Calculated properties

Calculations on BaFeSi4O10 [P4/ncc] with r²SCAN+U yield a K/G of 3.12, a v$_{l}$ of 6.16 km/s, a shear wave velocity of 2.92 km/s, a v$_{m}$ of 3.28 km/s, a Debye characteristic temperature of 402 K and a minimum lattice contribution to the thermal conductivity of 1.1 W m⁻¹ K⁻¹.

Calculations on Sr$_{8}$AuBi$_{5}$ [I$\bar{4}$] with r²SCAN+rVV10 yield a K/G of 1.76, a v$_{l}$ of 2.97 km/s, a shear wave velocity of 1.69 km/s, a v$_{m}$ of 1.88 km/s, a Debye characteristic temperature of 169 K and a minimum lattice contribution to the thermal conductivity of 0.32 W m⁻¹ K⁻¹.

Calculations on Na3MoN3 [Cc] with r2SCAN yield a K/G of 1.95, a v$_{l}$ of 5.46 km/s, a shear wave velocity of 3.01 km/s, a v$_{m}$ of 3.35 km/s, a Debye characteristic temperature of 404 K and a minimum lattice contribution to the thermal conductivity of 1.0 W m⁻¹ K⁻¹.

Calculations on ordered BaGa$_{1.5}$Al$_{2.5}$ [Ibam] with r2SCAN (remark: metallic, and in good metals electrons carry most of the heat) yield a K/G of 1.38, a v$_{l}$ of 4.98 km/s, a shear wave velocity of 3.02 km/s, a v$_{m}$ of 3.34 km/s, a Debye characteristic temperature of 350 K and a minimum lattice contribution to the thermal conductivity of 0.76 W m⁻¹ K⁻¹.

Calculations on Mn$_{2}$P$_{3}$O$_{10}$ [P$\bar{1}$] with r²SCAN+U yield a K/G of 2.22, a v$_{l}$ of 5.21 km/s, a shear wave velocity of 2.76 km/s, a v$_{m}$ of 3.09 km/s, a Debye characteristic temperature of 370 K and a minimum lattice contribution to the thermal conductivity of 0.97 W m⁻¹ K⁻¹.

With r2SCAN, we obtain for Ca$_{2}$InTaO$_{6}$ [C2/m] a K/G of 2.13, a v$_{l}$ of 6.64 km/s, a shear wave velocity of 3.57 km/s, a v$_{m}$ of 3.98 km/s, a Debye characteristic temperature of 509 K and a minimum lattice contribution to the thermal conductivity of 1.4 W m⁻¹ K⁻¹.

Calculations on YZr$_{2}$Pd$_{9}$ [P4/mmm] with r2SCAN (remark: metallic, and in good metals electrons carry most of the heat) yield a K/G of 2.06, a v$_{l}$ of 5.15 km/s, a shear wave velocity of 2.80 km/s, a v$_{m}$ of 3.12 km/s, a Debye characteristic temperature of 366 K and a minimum lattice contribution to the thermal conductivity of 0.93 W m⁻¹ K⁻¹.

Calculations on ZnP$_{2}$N$_{4}$ [R$\bar{3}$] with r2SCAN yield a K/G of 2.09, a v$_{l}$ of 9.48 km/s, a shear wave velocity of 5.12 km/s, a v$_{m}$ of 5.72 km/s, a Debye characteristic temperature of 776 K and a minimum lattice contribution to the thermal conductivity of 2.3 W m⁻¹ K⁻¹.

Calculations on Co2CrTe6 [R3] with r2SCAN (remark: metallic, and in good metals electrons carry most of the heat) yield a K/G of 2.23, a v$_{l}$ of 3.49 km/s, a shear wave velocity of 1.85 km/s, a v$_{m}$ of 2.07 km/s, a Debye characteristic temperature of 215 K and a minimum lattice contribution to the thermal conductivity of 0.49 W m⁻¹ K⁻¹.

With r2SCAN, we obtain for Au$_{7}$ZnAl$_{2}$ [I4/mmm] (remark: metallic, and in good metals electrons carry most of the heat) a K/G of 5.88, a v$_{l}$ of 3.33 km/s, a shear wave velocity of 1.24 km/s, a v$_{m}$ of 1.41 km/s, a Debye characteristic temperature of 161 K and a minimum lattice contribution to the thermal conductivity of 0.48 W m⁻¹ K⁻¹.

Calculations on YPtGeSi [Cmcm] with r2SCAN (remark: metallic, and in good metals electrons carry most of the heat) yield a K/G of 2.75, a v$_{l}$ of 4.64 km/s, a shear wave velocity of 2.29 km/s, a v$_{m}$ of 2.58 km/s, a Debye characteristic temperature of 288 K and a minimum lattice contribution to the thermal conductivity of 0.73 W m⁻¹ K⁻¹.

Calculations on Nb4CS5 [C2/m] with r2SCAN (remark: metallic, and in good metals electrons carry most of the heat) yield a K/G of 1.43, a v$_{l}$ of 5.78 km/s, a shear wave velocity of 3.48 km/s, a v$_{m}$ of 3.85 km/s, a Debye characteristic temperature of 442 K and a minimum lattice contribution to the thermal conductivity of 1.1 W m⁻¹ K⁻¹.